| Compound | Functional | Remark | Result | expt. |
|---|---|---|---|---|
| P6422 TaSi2(10-10) on R-3m Bi(01-12) | r2SCAN+rVV10 | - | work of separation 1.64 J/m²; shortest distance across 2.75 Å; contact potential -0.169 eV | - |
| cubic MgAl2O4(110) with a monoclinic Pt3Si(10-1) overlayer | r2SCAN+rVV10 | this method failed a lab check: work of separation | work of separation 1.58 J/m² | - |
| trigonal CaZn2P2(10-11)/rhombohedral KHoS2(10-11) heterostructure, fit 2 | r2SCAN+rVV10 with HSE06 band edges | 4f levels left out | valence offset (film less substrate) 1.58 eV; conduction offset (film less substrate) -0.108 eV | - |
| monoclinic YTaO4(001) with a face-centered cubic Rh(100) overlayer | r2SCAN+rVV10 | - | shortest distance across 2.04 Å; interface dipole 0.525 eV | - |
| orthorhombic PtGeSe(010) with a cubic LaP(100) overlayer | r2SCAN+rVV10 | - | work of separation 0.864 J/m²; shortest distance across 3.01 Å; interface dipole -1.19 eV | - |
| P4/nmm LaOF(001) on Pm-3m SrTiO3(100) | r2SCAN+rVV10 with HSE06 band edges | - | valence offset (film less substrate) 0.635 eV; conduction offset (film less substrate) 3.69 eV | - |
| P213 RuSi(100) on Pnma SrCaGe(100) | r2SCAN+rVV10 | - | work of separation 1.75 J/m²; shortest distance across 2.55 Å; interface dipole 2.50 eV | - |
| Mo(110) on top of Si-terminated Ti3SiC2(0001) | r2SCAN+rVV10 | - | work of separation 4.85 J/m²; work of adhesion (at most twice the metal's surface energy) 4.85 J/m²; contact angle 64.0 degrees; spacing 2.01 Å | - |
| a-Hf0.7Al0.3O1.85 gate dielectric on GaN | r²SCAN | a learned potential made the glass | insulator density 7.59 g/cm³; insulator's optical permittivity 3.76 | - |
| TiS3 monolayer on a Cu(111) electrode | r2SCAN+rVV10 with HSE06 band edges | the sheet didn't stay whole; this method failed a lab check: a barrier's change between two contacts, against spectra | electron barrier 0.267 eV; hole barrier 0.848 eV | - |
| a-Ga2O3 gate dielectric on GaN | r2SCAN with hybrid band edges | a learned potential made the glass; this method failed a lab check: barrier for electrons | electron barrier 0.447 eV | the interface of Ga2O3 with GaN: conduction band offset 0.1 eV (in size, 298 K, beta-Ga2O3 formed by thermal oxidation of GaN) |
| cubic Si(110)/cubic K2O(110) heterostructure, fit 3 | r2SCAN+rVV10 with HSE06 band edges | - | valence offset (film less substrate) 2.32 eV; conduction offset (film less substrate) 0.219 eV | - |
| P-Ti3AlC(100) with a hexagonal Mg(0001) overlayer | r2SCAN+rVV10 | - | work of separation 2.03 J/m²; shortest distance across 2.19 Å; contact potential -0.554 eV | - |
| Pnma SrGd2O4(001) on Pm-3m BaSnO3(110) | r2SCAN+rVV10 with HSE06 band edges | 4f levels left out | valence offset (film less substrate) 1.12 eV; conduction offset (film less substrate) 3.63 eV | - |
| cubic KCl(100) with a tetragonal Ta2Ni(211) overlayer | r2SCAN+rVV10 | this method failed a lab check: work of separation | work of separation 0.609 J/m² | - |
| SiO2/HfO2 (amorphous, oxide dipole layer with Ge/Eu = 75/25) | r²SCAN | a learned potential made the glass | threshold shift -0.130 V; added thickness 2.66 Å; energy per cation from its crystalline oxide 0.190 eV | - |
| Si1−xGex (x = 0.53125)/Si1−xGex (x = 0.40625) heterostructure on Si(001) | HSE06 + SOC | - | electron barrier from the first layer into the second -0.0522 eV; hole barrier from the first layer into the second 0.125 eV; calculated first layer's gap 0.758 eV; calculated second layer's gap 0.831 eV | - |
| cubic ScPt3(110) contact on cubic La2O3(110) | r2SCAN+rVV10 with HSE06 band edges | this method failed a lab check: a barrier's change between two metals on one substrate | electron barrier 1.42 eV; hole barrier 3.49 eV | - |
| Pm-3m RbMnF3(100) on F-43m AlAs(100), fit 2 | r2SCAN+rVV10 with HSE06 band edges | - | valence offset (film less substrate) -2.30 eV; conduction offset (film less substrate) 1.21 eV | - |
| tetragonal Pb2ZrTiO6(100) [perovskite (110)] with a tetragonal TaP(101) overlayer | r2SCAN+rVV10 | this method failed a lab check: work of separation | work of separation 2.20 J/m² | - |
| P63/mmc Ti(0001) on C2/c CaGa4O7(110), fit 2 | r2SCAN+rVV10 with HSE06 band edges | this method failed a lab check: a barrier's change between two metals on one substrate | electron barrier 0.0783 eV; hole barrier 4.41 eV | - |
| V3Ni on amorphous ZrO2 | r²SCAN | a learned potential made the glass | work function of the parted electrode 3.95 eV; unrelaxed work of separation 3.67 J/m² | - |
| interface between Ba3Ir and a-Al2O3 | r2SCAN with HSE06 band edges | a learned potential made the glass; doubtful | hole barrier 5.09 eV | - |
| hexagonal CaIn2P2(0001) with a face-centered cubic Pb(111) overlayer | r2SCAN+rVV10 | - | shortest distance across 2.99 Å; interface dipole -0.978 eV | - |